At the DFT-HSE06 level, Ti₄SnO₁₀ (space group P1̄, #2) shows a net spin moment of 0.00 Bohr magnetons per atom. According to r²SCANh, MgTiN₂ (space group R3̄m, #166) has a net spin moment of 0.00 Bohr magnetons per atom. According to DFT-PBEsol, Zr₆Rh₇Ga₁₆ (space group Fm3̄m, #225) has a net spin moment of 0.00 Bohr magnetons per atom. According to r²SCAN+rVV10, Cs₂TeO₂F₄ (space group C2/m, #12) has a net spin moment of 0.00 Bohr magnetons per atom. At the r²SCAN+rVV10 level, La₂C (space group R3̄m, #166) shows a net spin moment of 0.00 Bohr magnetons per atom. At the DFT-r2SCAN level, GdHg2Sn (space group Fm-3m) shows a net spin moment of 0.00 Bohr magnetons per atom. According to DFT-r2SCAN, BaIrGa₃ (space group Cmcm, #63) has a net spin moment of 0.00 Bohr magnetons per atom. According to DFT-r2SCAN, MnAl₂Ge (space group Cmcm, #63) has a net spin moment of 0.00 Bohr magnetons per atom. At the DFT-r2SCAN level, Zr₂Ni₃Ge₄ (space group Cmce, #64) shows a net spin moment of 0.00 Bohr magnetons per atom. At the DFT-r2SCAN level, LaMnN2 (space group Pmmn) shows a net spin moment of 0.00 Bohr magnetons per atom. According to r²SCAN+rVV10, LuBiTe₃ (space group R3̄m, #166) has a net spin moment of 0.00 Bohr magnetons per atom. According to r²SCAN+rVV10, BiInO₄ (space group P2/c, #13) has a net spin moment of 0.00 Bohr magnetons per atom. At the DFT-r2SCAN level, CaAg₁₀Al₂ (space group Fmmm, #69) shows a net spin moment of 0.00 Bohr magnetons per atom. At the DFT-r2SCAN level, Pd3In2As (space group Cmcm) shows a net spin moment of 0.00 Bohr magnetons per atom. At the r²SCAN+D4 level, Sb₄TeS₂ (space group R3̄m, #166) shows a net spin moment of 0.00 Bohr magnetons per atom. At the DFT-r2SCAN level, Y₂CuS (space group Cmcm, #63) shows a net spin moment of 0.00 Bohr magnetons per atom. At the r²SCAN+rVV10 level, YCoC (space group P4₂/mmc, #131) shows a net spin moment of 0.00 Bohr magnetons per atom. According to DFT-r2SCAN, SrLa₇Cu₄Sn₄O₂₄ (space group Pm, #6) has a net spin moment of 0.00 Bohr magnetons per atom. According to r²SCAN+U, Sr₁₆Mn₇ZrMo₈O₄₈ (space group P1̄, #2) has a net spin moment of 0.09 Bohr magnetons per atom. According to r²SCANh, Sc₂Ti₂O₇ (space group C2/m, #12) has a net spin moment of 0.00 Bohr magnetons per atom. According to DFT-r2SCAN, Ba₂YMn₃O₈ (space group P4/mmm, #123) (remark: the magnetic order is undecided) has a net spin moment of 0.00 Bohr magnetons per atom. According to r²SCAN+rVV10, LiInO₂ (space group R3̄m, #166) has a net spin moment of 0.00 Bohr magnetons per atom. At the r²SCAN+rVV10 level, ZrSe₅ (space group Cmcm, #63) shows a net spin moment of 0.00 Bohr magnetons per atom. According to DFT-HSE06, ordered Ga₀.₂₅Al₁.₇₅O₃ (space group R3̄, #148) has a net spin moment of 0.00 Bohr magnetons per atom.